Formula  System  Functional  Remark  Result
self-diffusion along the symmetrical Σ9 (114)[1-10] tilt boundary in face-centered cubic rhodium  -  DFT (r2SCAN)  this method missed its lab check  energy required to form a Rh vacancy 1.32 eV; Rh self-interstitial atom formation energy 2.98 eV
Rh self-diffusion along the coincidence interface of Rh(111) with Ti(0001)  matched at 16:13 surface cells, rotated by 13.9°, Ti strained by 1.6% and 1.6%  DFT (r2SCAN)  this method missed its lab check; an idealized interface; metastable, as the host can rebuild around the defect  energy required to form a Rh vacancy 1.37 eV
Rh self-diffusion along the coincidence interface of Rh(111) with two sheets of graphene  matched at 13:16 surface cells, rotated by 13.9°, graphene strained by -1.6% and -1.6%  r²SCAN+rVV10  the same calculation in r2SCAN missed its lab check; an idealized interface  energy required to form a Rh vacancy 1.37 eV; Rh self-interstitial atom formation energy 1.19 eV